DFT results

r²SCAN gives PuIrH3 in P-1 a cell volume per atom of 10.8 Å3/atom.

r²SCAN+rVV10 gives Rb₂TaBr₆ in Fm3̄m, #225 a net magnetization of 0.11 μ_B/atom.

r²SCAN+rVV10 gives LiTl₂Cl₃ in Pnma, #62 a cell volume per atom of 26.8 Å3/atom.

r²SCAN+rVV10 predicts that Rb₂Hg₂Bi in Immm, #71 has an unscreened free-carrier plasma energy ħω_p of 3.75 eV, a smallest principal value of unscreened ħω_p of 0.42 eV, a first (lowest) plasmon energy of 7.10 eV, a solar absorptance of an opaque sample of 56 %, a T_lum (film thickness 10 nm) of 28 % and a hyperbolic bandwidth of 1.82 eV.

r²SCAN gives Ca₂LaNi₆Zn₉ in P6/mmm, #191 an imaginary dielectric function ε2 (interband only) at 0.5 eV of 83, an imaginary dielectric function ε2 (interband only) at 0.75 eV of 45, an imaginary dielectric function ε2 (interband only) at 1 eV of 29, an imaginary dielectric function ε2 (interband only) at 1.25 eV of 21, an imaginary dielectric function ε2 (interband only) at 1.5 eV of 17 and an imaginary dielectric function ε2 (interband only) at 2 eV of 17.

r²SCAN gives CaCu₂V₂O₈ in P2₁/c, #14 a mh* (13° from c) of 13 m0, a hole effective mass along the b axis of 22 m0 and a hole effective mass at 13° from the normal to the bc plane of 45 m0.

r²SCAN gives Pd2Pt4Bi in C2/m a DOS at the Fermi level of 0.83 per eV per atom.

r²SCAN gives HfPtZn₂ in Cmcm, #63 a density of states at the Fermi level with spin-orbit coupling of 0.50 per eV per atom and a cohesive energy including spin-orbit coupling of 4.11 eV atom⁻¹.

r²SCAN predicts that ScAgSb₂ in P4/nmm, #129 has a cell volume per atom of 22.8 Å3/atom.

r²SCAN predicts that Mg3RhAg2 in P4/mmm has a distance between the nearest magnesium and rhodium atoms of 2.68 angstrom and a distance between the nearest magnesium and silver atoms of 2.86 angstrom.

r²SCAN predicts that Nb5Mo4Zn in P4/mmm has a Bader partial charge averaged over Nb sites of 0.61 e, a Bader partial charge averaged over Mo sites of -0.59 e and a Bader partial charge averaged over Zn sites of -0.69 e.

r²SCAN+rVV10 gives HgNbCl₄ in P4/mcc, #124 a distance between the nearest niobium and chlorine atoms of 2.55 angstrom and a shortest Hg–Hg distance of 2.86 angstrom.